Simulation summary

crystal	symmetry	system	method	result	measured
La₂GeTe₄	No. 62	-	r²SCAN+rVV10	V/N 34.1 A^3/atom	-
MgB₄N₄	No. 164	-	r2SCAN meta-GGA	bulk modulus B 301 GPa	-
V₃Cr₅Ag₂	No. 99	-	r2SCAN meta-GGA	V/N 14.1 A^3/atom	-
LaNdMn₂As₂Te₂	No. 11	-	r²SCAN+rVV10	bulk modulus B 60 GPa	-
CoNi₅Si₃	No. 62	-	r2SCAN meta-GGA	density 7.58 g/cm3; ΔE vs. competing phases 0 meV atom⁻¹; cohesive energy 5.16 eV atom⁻¹; DOS at the Fermi level 0.38 per eV per atom	-
α-manganese(III) oxide	No. 61	-	HSE06 hybrid DFT	theoretical bandgap 2.25 eV	Mn2O3 (ζ, perovskite, P-1): band gap = 0.45 eV (direct)
Li₂MgIn₂VO₆	No. 12	start: r²SCAN+U	G0W0 from r²SCAN+U	spin splitting of the conduction band minimum from G0W0 on top of r2SCAN+U 0.00 eV; energy separation between the spin-up and spin-down VBMs in one-shot GW starting from r2SCAN+U 0.00 eV	-
La₃Co₂C₃	No. 8	-	r2SCAN meta-GGA	largest site-resolved magnetic moment 1.22 μ_B; magnetization 0.00 T; unsigned degree of spin polarisation at E_F 0.00 %; magnetic energy difference ΔE = E_other − E_FM (lowest-energy other order) -77 meV per magnetic atom	-
Ir₂Zn₃Sn₅	No. 143	-	r2SCAN meta-GGA	density 8.98 g/cm3; ΔE vs. competing phases 24 meV atom⁻¹; cohesive energy 3.68 eV atom⁻¹; DOS at the Fermi level 0.28 per eV per atom	-
WMoO₅	No. 14	-	r²SCAN+rVV10	net spin moment 0.00 μB/atom	-
ScGaO	No. 147	-	r2SCAN meta-GGA	density 5.01 g/cm3; ΔE vs. competing phases 102 meV atom⁻¹; cohesive energy 5.51 eV atom⁻¹; DOS at the Fermi level 0.12 per eV per atom	-
Na4Li7Cu3SiTe9	C2221	(910) surface	r2SCAN meta-GGA	E_surf 0.32 J/m^2	-